Simulation summary

Compound  Symmetry  Case  Theory  Surface energy [J/m2]
manganese aluminum germanide (1 0 1) surface  P4mm, #99  -  r2SCAN  1.19
khatyrkite (copper dialuminide)  -  (3 2 1) slab  r2SCAN  1.27
La₃S₂F₂ (0001) surface  R3̄m, #166  -  r2SCAN  0.52
LiSiB  F-43m  (110) surface  r2SCAN  1.75
CsPt₄Si₄ (1 0 0) surface  I4/m, #87  -  r2SCAN  0.81
RbBiS₂ (101̄1) surface  R3̄m, #166  -  r2SCAN+rVV10  0.41
chalcopyrite AgAlSe2  I-42d  (102) surface  r2SCAN  0.46
Ni₃IrGe₄ (1 0 1) surface  Pm, #6  nonmagnetic calculation  r2SCAN+rVV10  1.89
NiSn4  P3121  (10-11) surface, no spin  r2SCAN  0.38
BaSrCaTeO6  R3  (01-12) surface  r2SCAN  1.16
Rb₂GeBr₄ (0 1 0) surface  Pnma, #62  -  r2SCAN  0.12
AgCuI2  I-42d  (100) surface  r2SCAN+rVV10  0.24